DFT results

BaMgPtGe2 (I-4m2) | HSE06 hybrid DFT | density of states within about 0.2 eV of the Fermi energy: 0.325 states/eV per atom
CmPd3, (111) film, about 7 Å thick, with Pb for the outermost Cm | GGA-PBEsol | spin polarisation of the electronic states near the Fermi level: -1.11 % | maximum local spin moment: 6.557 Bohr magnetons